| Crystal | System | Theory | Remark | Result |
|---|---|---|---|---|
| gaseous NbO | name: niobium monoxide | ωB97M-V//ωB97X-D3(BJ) | - | ground-state 2S + 1 value 4 |
| a-InZnO (In:Zn = 1:3) | O atom (of a hydroxyl; neighbours Zn at 2.08 Å (which has 4 O), Zn at 2.09 Å (4 O), In at 2.32 Å (5 O); H at 0.974 Å; 0.97 Å from the defect) at an O vacancy holding two H (charge +2; as one H on metal and a hydroxyl; the missing O was bonded to 3 In and 1 Zn; nearest metals Zn at 2.1 Å, In at 2.1 Å, In at 2.2 Å, In at 2.7 Å and Zn at 2.8 Å) | r2SCAN meta-GGA | such values missed their lab check; a learned potential made the glass | ¹⁷O QCC (C_Q) -5.79 MHz; quadrupolar asymmetry 0.37 |